A gadolinium dopant on a germanium site in cristobalite-like GeSe$_2$ (space group No. 122) was studied in DD-RSH-CAM, where its shortest Gd–Se bond length, q = +1 equals 2.74 Å, its off-centre displacement of the Gd atom at charge +1 equals 2.01 Å, its shortest Gd–Se bond length, q = -1 equals 2.73 Å and its off-centre displacement of the Gd atom at charge -1 equals 0.04 Å.

Within HSE06, Cd-site Gd (Gd_Cd) in wurtzite cadmium selenide (space group #186) is found to have a shortest Gd–Se bond length, q = +1 of 2.75 Å and an off-centre displacement of the Gd atom at charge +1 of 0.07 Å.